First-principles data

1. GaIn6Sb7 (P1, triclinic), neutral point defect Ga_i, 28-atom supercell, referenced to the pure elements: optB88-vdW (remark: doubtful: it includes the strain energy of another functional's geometry) defect formation energy 1.31 eV
2. Ti10VSb5 (C2), neutral V-on-Sb antisite (next to 10 Ti), 32-atom cell, from the pure elements: MACE-MPA-0 (machine-learned potential) defect formation energy 2.08 eV
3. Ti4AgCu3Al4 (Amm2), neutral Ti vacancy (next to 2 Ag, 7 Al, 3 Cu and 4 Ti), 36-atom cell, from the pure elements: SCAN+rVV10 (remark: doubtful: it includes the strain energy of another functional's geometry) defect formation energy 2.89 eV
4. La2RhAl4Ge2 (C2/m), neutral Ge vacancy, 36-atom cell, from the pure elements: HSE06 (remark: doubtful: it includes the strain energy of another functional's geometry) defect formation energy 2.44 eV
5. Ni4Ga3Ge (R3), neutral N interstitial, 32-atom cell, from the pure elements: r²SCAN+SOC (remark: doubtful: it includes the strain energy of another functional's geometry) defect formation energy 2.98 eV
6. CaTlSbCl6 (P312), neutral Kr interstitial, 27-atom cell, from the pure elements: MACE-MPA-0 (machine-learned potential) defect formation energy 1.00 eV
7. ordered In0.8Al0.2N (Cm, monoclinic), neutral point defect V_N (site 4 of 5), 30-atom supercell, referenced to the pure elements: PET-OMAD-S (machine-learned potential) defect formation energy 0.97 eV
8. Ga4Pd3IrLa2 (P-4m2, tetragonal), neutral point defect Pd_i, 30-atom supercell, referenced to the pure elements: r²SCAN defect formation energy 0.58 eV
9. Ga3PdCa3Ge2 (P31m, trigonal), neutral point defect Ge_Pd, 54-atom supercell, referenced to the pure elements: optB88-vdW (remark: doubtful: it includes the strain energy of another functional's geometry) defect formation energy 0.90 eV
10. Al6PtBa (P4/mmm, tetragonal), neutral point defect V_Pt, 32-atom supercell, referenced to the pure elements: HSE06 (remark: doubtful: it includes the strain energy of another functional's geometry) defect formation energy 4.54 eV
11. MgLa2CBi (P4/mmm, tetragonal), neutral point defect B_i, 40-atom supercell, referenced to the pure elements: MACE-MPA-0 (machine-learned potential) defect formation energy 2.55 eV
12. Ag2Cu7 (C2/m), neutral N interstitial, 27-atom cell, Ag-rich: HSE06 (remark: doubtful: it includes the strain energy of another functional's geometry) defect formation energy 2.24 eV
13. CsKSe5 (Cm), neutral Cs vacancy, 28-atom cell, from the pure elements: optB86b-vdW (remark: doubtful: it includes the strain energy of another functional's geometry) defect formation energy 3.04 eV
14. ordered Cs0.2Rb0.8F (C2/m, monoclinic), neutral point defect Cs_Rb (site 2 of 2), 30-atom supercell, referenced to the pure elements: SevenNet-l3i5+D3(BJ) (machine-learned potential) defect formation energy 0.11 eV
15. In4TlI5 (R-3m, rhombohedral), neutral point defect V_In (site 1 of 2), 30-atom supercell, referenced to the pure elements: HSE06 (remark: doubtful: it includes the strain energy of another functional's geometry) defect formation energy 0.92 eV
16. La3Pt2NiIn3 (P31m), neutral Pt vacancy, 27-atom cell, from the pure elements: rev-vdW-DF2 (remark: doubtful: it includes the strain energy of another functional's geometry) defect formation energy 2.42 eV